Calculated properties

amorphous HfO2 with 6.7 OH per nm², bis(cyclopentadienyl)dimethylhafnium adsorbed, 1.19 nm² cell | r²SCAN+rVV10 (remark: one patch of a glass that a learned potential made) | d(C_ads–H_surf), shortest: 2.28 Å | net charge of the adsorbed molecule by Bader charge analysis: 0.01 e
oxygen-vacancy–fluorine complex near the interface of an amorphous SiO2 film on amorphous InGaZnO4, d_int = 1.6 Å (in a-SiO2, from interface #1) | HISS (remark: one site in one model; includes a wider rearrangement of the stack; not checked against measurements) | reaction energy of passivation with F2 as the atomic reservoir, E_F at midgap of amorphous InGaZnO4 (negative if exothermic): -3.79 eV | ΔE_pass for HF → passivated defect + 1/2 H2, E_F at midgap of a-InGaZnO4 (negative = exothermic): -0.75 eV
cleavage of chlorine from surface-bound AlH2Cl, with AlH2 and Cl both staying adsorbed, on Al3Ti(110) terminated by aluminum | harmonic transition-state theory on rev-vdW-DF2 (remark: this method missed its lab check on barriers) | log10 k_fwd (s⁻¹) at 200 °C: 9.7 | log10 k_fwd (s⁻¹) at 300 °C: 10.2 | log10 k_fwd (s⁻¹) at 400 °C: 10.6 | log10 of the reverse rate constant in s⁻¹ at 300 °C, per site at unit coverages: 12.3 | log10 of the reactive sticking coefficient at 300 °C: 0.0
rutile germanium dioxide, (v_Ge–Si_Ge) defect complex, charge state -4, C1 symmetry, close to Cs | PBEsol at r²SCAN's lattice | shortest Si–O bond length at the defect: 1.664 Å
In-Ga-Zn oxide (amorphous, 2:1:2 metal atomic ratio), O atom (bonded to 2 In and 1 Ga; 3.20 Å from the defect) at interstitial H (charge -1; as a hydroxyl; nearest metals Zn at 2.6 Å, In at 2.7 Å, In at 2.7 Å, In at 2.8 Å and Zn at 3.0 Å) | r2SCAN meta-GGA (remark: not checked against measurements; a learned potential made the glass; metals trap two of the electrons, and in HSE06 such forms are almost never as stable as charge +1; includes a lasting rearrangement of the glass; without the cell's charged background, about 0.2 eV higher per unit of positive charge; with the core hole its sign may differ) | initial-state contribution to the O 1s binding energy shift from the average over O atoms in the defect-free film: 0.05 eV | O 1s binding energy shift in the initial-state approximation, relative to the same atom without the defect: 0.21 eV
B at the Σ5 (210)[001] symmetric tilt grain boundary of Rh (fcc), interstitial solute, 1.24×10¹⁴ atoms/cm² | LAK + Landauer transport (remark: the same calculation in r2SCAN missed its lab check on pure metals' clean boundaries; may not be converged) | segregation-induced change in GB specific resistance: 0.012 fΩ m² | resistance–area product (RA): 0.314 fΩ m² | 1 − T̄ (T̄ = mean electron transmission probability): 42.7 % | ballistic Landauer conductance per unit area: 1.359 ×10¹⁵ S/m²
SiO2(101) (α-cristobalite, 4.9 single silanols/nm²), band of the rock of CH2 bonded to C and N (mixed with the rock of CH3 bonded to C; the lower in wavenumber of 2 such; 2 modes per cell) at the reacting site after the step O-H* + Hf(NEtMe)4 → O-Hf(NEtMe)3* + HNEtMe, 1.6 nm² supercell | rev-vdW-DF2 (remark: not checked against measurements; the product may have lower forms) | integrated IR absorption intensity per cell, polarised along the surface normal: 1.1 km/mol
the reaction AlH3I* → AlH2I* + H* on Cu(111) | r²SCAN+rVV10//rev-vdW-DF2 (remark: the same calculation in rev-vdW-DF2 missed its lab check; a bond is so stretched that an adsorbate may be little more than its pieces; the path may not begin at the reactant's pose; the saddle is mainly another motion than the bond's breaking) | transition-state energy relative to the adsorbed reactant: 0.04 eV
cyclo[C(CCH3)CCCHCH] adsorbed on Ni/Si-terminated NiSi(111) | rev-vdW-DF2 | shortest interfacial C–Si bond, adsorbate C to surface Si: 1.88 Å | shortest interfacial C–Ni bond, adsorbate C to surface Ni: 2.10 Å | maximum C-C bond length within the adsorbate: 1.50 Å
aqueous cleavage of the Si-O bond of SiF3-OSi(CH3)3 (a cluster model of a silylated oxide or low-k film) by F⁻, 3 added explicit waters, c(etchant) = 1 mol/L, along the associative path | ωB97M-V/C-PCM//B3LYP-D4 (remark: this method missed its lab check; the change with temperature is unreliable) | log10 of the per-bond transition state theory rate in s⁻¹ at 80 °C in 1 M etchant: 4.8
perovskite cell of 4 SrTiO3 units with 1 of its titanium atoms replaced by zirconium, monodomain P4 phase in a (001) film, misfit strain u_m = -3%, pseudocubic axes a ≤ b, constant-strain conditions, T = 0 K | r²SCAN+rVV10 with PBEsol's Born charges and ε∞ (remark: this method missed its lab check; for one orientation of the dopants; the cell is polar, so this may be a frozen ferroelectric's response; r2SCAN+rVV10 missed a lab check of how strain shifts anatase's soft mode; omits the quantum motion that keeps real SrTiO3 non-polar) | induced OOP polarization at 1 MV/cm (dielectrically softer sense): 3.67 μC/cm² | dielectric energy storage density under 1 MV/cm perpendicular to the film for the softer field sign: 1.85 J/cm³
RuAl (ruthenium aluminide) (Pm-3m), under uniaxial tension along [111], all other stress components relaxed | r2SCAN meta-GGA (remark: run without spin, though a magnetic state lies lower at the highest stress) | lateral strain in the [1-10] direction at 1% elongation: -0.3 % | lateral strain in the [1-10] direction at 2.5% elongation: -0.6 % | lateral strain in the [1-10] direction at 5% elongation: -1.2 % | lateral strain in the [1-10] direction at 7.5% elongation: -1.8 % | lateral strain in the [1-10] direction at 10% elongation: -2.4 % | lateral strain in the [1-10] direction at 12.5% elongation: -3.0 %
Si0.5Ge0.5(100) 2×1 with a single H bonded to each dimer atom, etch step (*Ge)(*Si)SiF2 + HF(g) + H2O(g) → (*Si)SiF3 + *GeH + H2O(g) (HF breaking the Si-Ge back bond, with H2O as the proton's relay; once the site has reacted with 1 HF), Si site starting with two Si–F bonds (1.60, 1.60 Å), one Si–Si bond (2.35 Å) and one Si–Ge bond (2.38 Å), 1.22 nm² periodic cell | ωB97M-V//r²SCAN+rVV10 with a CCSD(T) cluster correction (remark: r2SCAN+rVV10 missed its lab check on barriers; a lower path may exist; one random arrangement of the alloy) | activation energy from the adsorbed state: 1.38 eV | transition-state energy relative to the separated reactants: 0.67 eV | energy barrier of the back reaction from the adsorbed products: 1.79 eV
β-silicon nitride, Fe_Si, -1 charge state, S = 5/2, symmetry close to Cs | r²SCAN on HSE06 geometries | total spin-up minus spin-down population of the Fe atoms: 3.96 electrons | total spin-up minus spin-down population of the N atoms: 0.89 electrons | total spin-up minus spin-down population of the Si atoms: 0.14 electrons
reaction CH3C(C)CH2* + O* → CH3C(C)CH* + OH* on the Ru(0001) surface | harmonic transition-state theory on r²SCAN+rVV10//rev-vdW-DF2 (remark: the same calculation in rev-vdW-DF2 missed its lab check on barriers) | log10(k_f/s⁻¹) at 200 °C, per site at unit coverages: -2.4 | log10(k_f/s⁻¹) at 300 °C, per site at unit coverages: 0.3 | log10(k_f/s⁻¹) at 400 °C, per site at unit coverages: 2.3 | log10 of the reverse rate constant in s⁻¹ at 300 °C, per site at unit coverages: 4.3
wurtzite GaN (P63mc), N on Ga's site, charge +1, spin 1/2, about C3v symmetry, nucleus: Ga with 4 N at 1.95 to 1.97 Å, 5.57 Å from the atom with the most spin | PBEsol on HSE06 geometries (remark: the isotropic part lacks core polarization) | Fermi contact term for ⁶⁹Ga: -4.27 MHz | b(⁶⁹Ga) (axial hf term, A∥ = a + 2b): 0.30 MHz
SiH3Cl adsorbed on Si(111)-(1×1)-H with monolayer H termination of the top Si atoms, molecular adsorbate, areal density 0.87 nm⁻² | rev-vdW-DF2//r²SCAN+rVV10 (remark: not checked against measurements) | adsorption energy, defined as E(adsorbate/surface) − E(surface) − E(free adsorbate): -0.20 eV
AlHI(ads) → AlI(ads) + H(ads) on the Mo(110) surface | optB88-vdW//rev-vdW-DF2 (remark: the same calculation in rev-vdW-DF2 missed its lab check; an adsorbate has partly split) | transition-state energy relative to the adsorbed reactant: 0.02 eV
OH-terminated amorphous Ta2O5 (4.7 OH nm⁻²), reaction O-H* + HfCl4 → O-HfCl3* + HCl at a full inhibitor layer of butanethiol (bound by BuSH + OH* → C4H9S* + H2O; 3.1 per nm²), in-plane cell area 1.27 nm², pressure of the gas 10 Pa | transition-state theory on optB88-vdW//r²SCAN+rVV10 (remark: not checked against measurements; an unconfirmed saddle; one patch of a glass that a learned potential made; the slab has a lower form; with estimated vibrations) | Arrhenius parameter E_a for the rate constant from the adsorbed state at 250 °C: 0.74 eV | log10(k/s⁻¹) from the adsorbed state at 250 °C: 6.0 | log10 of the reaction probability at 250 °C: 0.0
BPSG dielectric containing three boron and two phosphorus atoms per 14 silicon atoms (represented by Si28B6P4O75), reaction B-O + H2 → B-H + H-O of one molecule with one B-O bond, at a representative 1.35 Å B–O bond, attacked B coordinated by 3 O, leaving O by 1 B and 1 Si, B–O–Si angle 149° | PBE0-D3(BJ) on r²SCAN+rVV10 geometries (remark: barely checked against measurements; the glass is a bond-switching model; probably about 0.2 eV too low, to judge by coupled cluster on molecules; the attacked bond doesn't fully break) | energy of the transition state with respect to the separated reactants (free molecule and glass): 2.09 eV | activation barrier ΔE‡ referenced to the molecule's most stable precursor state at the bond: 2.20 eV
three-Ga-backed N dangling-bond trap near the Al2SiO5-on-GaN(0001) interface, N-face GaN(000-1)/Al2SiO5, interface no. 2, 1.2 Å on the GaN side | HSE06 hybrid DFT (remark: one site in one model; shallow levels aren't counted) | equilibrium charge state with E_F = E_VBM of GaN: 0.00 e | stable charge q at the GaN conduction-band edge Fermi level position: -1 e
uncovered (111) face of iridium, C atom (in C6H18N3Si; bonded to 3 H and N; C-N 1.45 Å) of reacted SiH(NMe2)3 (split into C6H18N3Si (on Ir) and H (on Ir)), surface coverage 0.98 nm⁻² | PBEsol ΔSCF on r²SCAN+rVV10 geometries (remark: its lab check passed, but had no case like this; other products may be lower; the hole is probably overscreened in this small cell) | C 1s core-level binding energy relative to E_F (calibrated against one experimental peak): 285.60 eV
a-InGaZnO4 (cooling rate 3 K/ps), In atom (bonded to 5 O and 1 H; to 6 O without the defect; 2.06 Å from the defect) at an O vacancy holding one H (charge +1; as H on metal; the missing O was bonded to 2 In and 1 Zn; nearest metals Zn at 1.8 Å, In at 2.1 Å, In at 2.1 Å, Ga at 3.3 Å and Zn at 3.5 Å) | HSE06 on r²SCAN geometries (remark: such values missed their lab check, which had only other elements; a learned potential made the glass; the sign means little, as η is near 1) | ¹¹⁵In NMR quadrupolar coupling parameter C_Q: 74 MHz
HfO2 in the monoclinic P21/c phase with cation-site fractions of 12.5% Gd and 6.25% Ce and a compensating O-site vacancy fraction of 3.12%, unstressed, disorder represented by a single Hf26Gd4Ce2O62 quasirandom cell | r²SCAN+rVV10 | β angle: 98.6 ° | average volume per cation: 35.80 Å3